DFT results

compound; space group; case; functional; remark; isotropic ²⁹Si hyperfine coupling a [MHz]; axial ²⁹Si hyperfine coupling b (A∥ = a + 2b) [MHz]
diamond cubic silicon; -; Ti in an interstitial position, charge +1, spin 3/2, about Td symmetry, nucleus: Si with 4 Si at 2.35 to 2.36 Å, 4.53 Å from the atom with the most spin, mean of 12 alike; DD-PBE0 on HSE06 geometries; the isotropic part lacks core polarization; -3.31; -0.11
beta-silicon nitride; No. 176; Fe in an interstitial position, charge +1, spin 3/2, about S6 symmetry, nucleus: Si with 4 N at 1.72 to 1.76 Å, 3.47 Å from the atom with the most spin, mean of 6 alike; DD-PBE0 on HSE06 geometries; the isotropic part lacks core polarization; 0.89; -0.35
3C-silicon carbide; -; B-on-Si substitution, 3C polytype, charge 0, spin 1/2, about C3v symmetry, nucleus: Si with 4 C at 1.89 Å, 4.65 Å from the atom with the most spin, mean of 3 alike; HSE06; the isotropic part lacks core polarization; -2.16; -1.03
sinoite (disilicon dinitride oxide); -; N monovacancy, charge -2, spin 1/2, about C1 symmetry, nucleus: Si with 1 O at 1.63 Å and 3 N at 1.72 to 1.74 Å, 5.13 Å from the atom with the most spin; HSE06; the isotropic part lacks core polarization; -42.0; -1.72
hafnium silicate (HfSiO4); No. 141; Hf monovacancy, charge +2, spin 1, about C2 symmetry, nucleus: Si with 4 O at 1.62 to 1.63 Å, 3.38 Å from the atom with the most spin; PBEsol on HSE06 geometries; "the state is in doubt; the isotropic part lacks core polarization"; 2.26; -0.23
quartz (silica); No. 154; Ir-on-Si substitution, charge 0, spin 3/2, about C1 symmetry, nucleus: Si with 4 O at 1.61 to 1.62 Å, 3.18 Å from the atom with the most spin; DD-PBE0 on HSE06 geometries; the isotropic part lacks core polarization; -1.90; -0.74
zinc-blende Si0.5Ge0.5; No. 216; Si monovacancy neighboring a B-on-Ge substitution, an ordered alloy, charge 0, spin 1/2, about Cs symmetry, nucleus: Si with 4 Ge at 2.40 to 2.41 Å, 2.4 Å from the atom with the most spin, mean of 2 alike; PBEsol on HSE06 geometries; the isotropic part lacks core polarization; -8.25; -3.58